## lattice diffusion of N in fcc Ir
r2SCAN results
remark: this method missed its lab check
diffusion activation energy Q, including any defect formation: 2.26 eV

## In-Ga-Zn oxide (amorphous, 2:1:2 metal atomic ratio), O atom (bonded to 1 In, 1 Ga and 1 Zn; 3.73 Å from the defect) at an O vacancy holding one H (charge -1; as H on metal; the missing O was bonded to 2 In and 2 Zn; nearest metals In at 2.0 Å, Zn at 2.0 Å, In at 2.1 Å, Zn at 2.3 Å and Ga at 3.4 Å)
r2SCAN results
remark: not checked against measurements; a learned potential made the glass; it may ionize in a larger cell; metals trap two of the electrons, and in HSE06 such forms are almost never as stable as charge +1; without the cell's charged background, about 0.2 eV higher per unit of positive charge; with the core hole its sign may differ
O 1s BE shift (initial state only) vs. mean O BE of the defect-free film: -0.14 eV
initial-state ΔBE(O 1s) vs. the same atom without the defect: -0.03 eV